First-principles data

At the r²SCAN molecular dynamics level, the recoil ejection of Al from the surface of initially bare Al(111), then modified (added O: 14.5 per nm²) (kick along the outward normal to the Al atom, which has 9 Al-Al and 3 Al-O bonds to the surface and lies 0.72 Å below the highest atom, 0.83 nm² cell at 0 K, one trajectory after a recoil of 10.19 eV) shows a rise of the Al (at 6.4 fs) of 0.54 Å, a rise of the Al (at 13.06 fs) of 1.08 Å, a rise of the Al (at 18.69 fs) of 1.53 Å, a rise of the Al (at 25.83 fs) of 2.06 Å, a rise of the Al (at 32.57 fs) of 2.51 Å and a rise of the Al (at 42.06 fs) of 3.04 Å.